Calculated properties

| Compound | Symmetry | System | Functional | Remark | Result | lab value |
|---|---|---|---|---|---|---|
| CoIrK2S4 | P2/m | - | r2SCAN+rVV10 | - | density 4.95 g/cm³; cohesive energy 4.18 eV/atom | - |
| CuScTe2 | I-42d | - | r2SCAN+rVV10 | - | density 5.04 g/cm³; energy above competing phases 210 meV/atom; cohesive energy 4.05 eV/atom | - |
| B-doped Si (10^20 cm⁻³) grown at 1200 °C | - | - | HSE (25% exact exchange in Si, 33% in Ge) | - | acceptor level 0.0283 eV | - |
| Li2AuSn | F-43m | - | GGA-PBE | - | density 7.83 g/cm³; energy above competing phases -59 meV/atom; cohesive energy 2.89 eV/atom; states at Fermi level 0.26 per eV per atom | - |
| NbSbSi | I4/mmm | - | r2SCAN meta-GGA | - | volume 18 Å³ per atom | - |
| N4Ti5 | I4/mmm | (001) slab | r2SCAN meta-GGA | on (001), nearest to N and Ti | barrier to splitting gaseous H2 in r2SCAN 0.85 eV; barrier to splitting adsorbed H2 in r2SCAN 0.96 eV; transition-state energy for splitting H2 in r2SCAN 0.85 eV; energy of H2's fragments side by side in r2SCAN 0.83 eV | - |
| GaLu5Pt2 | I4/mcm | - | r2SCAN meta-GGA | - | net magnetic moment 0.0 μB per atom | - |
| TlAlF6 | R-3 | - | optB86b-vdW | - | density 5.64 g/cm³; energy above competing phases 23 meV/atom | - |
| CTi3Zn | Pm-3m | - | r2SCAN meta-GGA | - | density 5.14 g/cm³; energy above competing phases 7 meV/atom; cohesive energy 5.19 eV/atom; states at Fermi level 0.59 per eV per atom | - |
| BrCu3I2 | Imm2 | - | r2SCAN meta-GGA | - | net magnetic moment 0.0 μB per atom | - |
| UPt3 | I4/mmm | - | r2SCAN meta-GGA | - | largest atomic moment 1.72 μB; magnetisation 0.29 T; size of the spin polarisation at Fermi level 65 %; lead of parallel spins over the best other order 5 meV per magnetic atom | UPt3 (phase not stated): ordered moment = 0.02 μB (for U, low temperature ordered moment) |
| CsBi3F10 | Fm-3m | element: F, temperature: 800, vacancies: 0 | PET-MAD corrected by r2SCAN, by classical dynamics | an upper limit | log10 of F's tracer diffusion coefficient (or its upper limit) at 800 K in the perfect crystal, in dynamics under a potential corrected by DFT -6.45 cm²/s; log ionic conductivity of F (or its upper limit) at 800 K in the perfect crystal -1.36 log₁₀ of S/cm | - |
| BLiO4Si | I-4 | - | r2SCAN meta-GGA | - | net magnetic moment 0.0 μB per atom | - |
| CsScTe3Zn | Cmcm | - | r2SCAN+rVV10 | - | net magnetic moment 0.0 μB per atom | - |
| hexagonal 4H-SiC grown at T = 1525 °C (anion share 0.5) and doped to 10^18.1 cm⁻³ with aluminum and to 10^19.8 cm⁻³ with germanium | - | - | VASP (PBEsol with hybrid band edges) | in holes, at the solubility limit | log10 of the doping limit per cm³ 16.77 | - |
| K3BS3 | P21/c | - | r2SCAN+rVV10 | - | density 2.10 g/cm³; energy above competing phases -112 meV/atom; cohesive energy 3.85 eV/atom | - |